According to vdW-DF3-opt1, Sb substituting for Sn in TlSn2Br5 in Fmmm (1 in 8) (remark: doubtful: it includes the strain energy of another functional's geometry) has a substitution energy of 1.79 eV. According to PBEsol+DMFT, a silicon-on-iron substitution in iron monoboride in Cmcm, #63 (site fraction 1/12) has a largest lasting moment of a d shell in the paramagnet of 0.706 μB and a largest instantaneous moment of a d shell of 1.786 μB.